When a surface Ti atom (bonded to 4 O, and to O of the adsorbate; 1.6 Å below the adsorbate-free surface's top heavy atom) beside intact adsorbed butanal on TiO2(001) (anatase, hydroxylated, terminal OH at 4.7 nm⁻²) (coverage 0.78 per nm²) is calculated with r²SCAN+rVV10 (remark: the real surface's full reconstruction is left out; at best metastable, as a reacted form is lower; a bond of the surface opens), the shortest Ti–O bond length is 1.75 Å, the maximum Ti–O bond length is 1.96 Å and the Ti–O(ads) bond length is 1.86 Å.